DFT results

LDA predicts that ordered TiGa0.5Al0.5 in #25 (+1.5% strain applied along the [100] axis) has a longest center-to-vertex distance in the Ti coordination polyhedron of 2.805 angstrom and an average transverse strain of -0.415 %. LDA predicts that TiNbAl6 in #12 (biaxial ε_∥ = -2%, (100) plane) has a longest center-to-vertex distance in the Ti coordination polyhedron of 2.845 angstrom and a lattice strain Δd/d_0 of the (100) planes of 0.761 %. r2SCAN predicts that orthorhombic La2TiO5 (biaxial ε_∥ = -2%, (010) plane) has a longest center-to-vertex distance in the Ti coordination polyhedron of 2.042 angstrom and a lattice strain Δd/d_0 of the (010) planes of 1.769 %. PBEsol gives HfZrTi2O8 in C222 (-0.75% biaxial strain in the (001) plane) a longest center-to-vertex distance in the Ti coordination polyhedron of 1.976 angstrom and a lattice strain Δd/d_0 of the (001) planes of 0.889 %. PBEsol predicts that TiMoGe2Si2 in #5 (biaxial ε_∥ = +1.2%, (100) plane) has a longest center-to-vertex distance in the Ti coordination polyhedron of 3.290 angstrom and a lattice strain Δd/d_0 of the (100) planes of -0.611 %. PBEsol predicts that TiIrSi2 in #11 (+1.5% strain applied along the [001] axis) has a longest center-to-vertex distance in the Ti coordination polyhedron of 2.657 angstrom and an average transverse strain of -0.510 %. PBE predicts that BaTiO3 in #38 (biaxial ε_∥ = -1.2%, (100) plane) has a longest center-to-vertex distance in the Ti coordination polyhedron of 2.015 angstrom and a lattice strain Δd/d_0 of the (100) planes of 0.835 %. LDA predicts that TiZr2O6 in #71 (under 2.5 GPa pressure) has a longest center-to-vertex distance in the Ti coordination polyhedron of 2.108 angstrom and a volumetric strain of -0.896 %. PBE gives ordered TiNiGe0.5Si1.5 in #6 (biaxial ε_∥ = +3%, (001) plane) a longest center-to-vertex distance in the Ti coordination polyhedron of 3.146 angstrom and a lattice strain Δd/d_0 of the (001) planes of -2.624 %. PBEsol predicts that TiPdSi2 in #26 has a longest center-to-vertex distance in the Ti coordination polyhedron of 2.835 angstrom. r2SCAN gives ZrTiSi2 in Pmmm (at 16 GPa) a longest center-to-vertex distance in the Ti coordination polyhedron of 2.815 angstrom and a volumetric strain of -10.07 %. PBEsol predicts that TiTaO4 in #65 (biaxial ε_∥ = -1%, (100) plane) has a longest center-to-vertex distance in the Ti coordination polyhedron of 1.984 angstrom and a lattice strain Δd/d_0 of the (100) planes of 0.351 %. PBEsol gives Ti2W5 in Fmmm a longest center-to-vertex distance in the Ti coordination polyhedron of 2.739 angstrom. PBEsol predicts that HfZr3Ti2N6 in #8 (biaxial ε_∥ = +1%, (001) plane) has a longest center-to-vertex distance in the Ti coordination polyhedron of 2.246 angstrom and a lattice strain Δd/d_0 of the (001) planes of -0.632 %. PBE gives KTiOTe in #25 (biaxial ε_∥ = -1%, (010) plane) a longest center-to-vertex distance in the Ti coordination polyhedron of 1.925 angstrom and a lattice strain Δd/d_0 of the (010) planes of 0.869 %. PBEsol predicts that TiFeO4 in #21 (+0.75% strain applied along the [110] axis) has a longest center-to-vertex distance in the Ti coordination polyhedron of 1.985 angstrom and an average transverse strain of -0.293 %.